First-principles data

ordered Hg0.75Zn0.25Se0.5Te0.5 (Cm) by DFT (r2SCAN) => average volume per atom 31 Å3/atom